compound & system & theory & remark & infrared intensity (per cell, field normal to the surface) [km/mol] \\
\hline
(101)-oriented alpha-cristobalite SiO$_2$ with 4.9 Q3 Si-OH surface sites per nm² & band of the rock of CH3 bonded to N (mixed with the antisymmetric N-C stretch of CH3 bonded to N; bend of OH bonded to Si; the 2nd highest in wavenumber of 3 such; 10 modes per cell) at the reacting site after the step O-SiMe3* + Sn(NMe2)4 → O-Sn(NMe2)3* + SiMe3(NMe2) (earlier: SiMe3(NMe2) binds at O-H and loses NMe2 as HNMe2), A$_{cell}$ = 1.6 nm² & r2SCAN+rVV10 & not checked against measurements; the product may have lower forms & 120 \\